## alpha-Al2O3 (R-3c, rhombohedral), complex formed by Zn substituting for Al and a vacant Al site, ground-state configuration in each charge state
r²SCAN results
remark: the pair may not be bound; not checked against measurements
Ω_rel for q = -3 with EF at the valence-band maximum: 10.9 Å3
defect relaxation volume in charge state -3 at EF = E_CBM: -13.0 Å3

## beta-Ga2O3 (C2/m, monoclinic), complex formed by Be substituting for Ga and Ti substituting for Ga, ground-state configuration in each charge state
HSE06 results
remark: not checked against measurements
Ω_rel for q = +1 with EF at the valence-band maximum: -5.6 Å3
defect relaxation volume in charge state +1 at EF = E_CBM: 1.8 Å3

## α-GaN, complex formed by Mn substituting for Ga and an interstitial F atom, ground-state configuration in each charge state
r²SCAN results
remark: not checked against measurements
defect relaxation volume for q = 0: 6.8 Å3
slope of the defect formation energy versus biaxial strain in the (001) plane (tensile positive) for charge state 0: -84 meV/%
dE_f/dε for uniaxial stress ∥ [100] (ε > 0 in tension, q = 0, min. over orientations): -38 meV/%
highest slope of formation energy vs. tensile strain among defect orientations, uniaxial stress along [100], charge 0: -9 meV/%

## rhombohedral LaAlO3 (R-3c), Ca on La's site next to Mg on Al's site, in its lowest form at each charge
HSE06 results
remark: rough, as the host's stress is far from linear; not checked against measurements
defect relaxation volume for q = 0: 8.0 Å3
slope of the defect formation energy versus biaxial strain in the (001) plane (tensile positive) for charge state 0: -69 meV/%
dE_f/dε for uniaxial stress ∥ [100] (ε > 0 in tension, q = 0, min. over orientations): -119 meV/%
highest slope of formation energy vs. tensile strain among defect orientations, uniaxial stress along [100], charge 0: 69 meV/%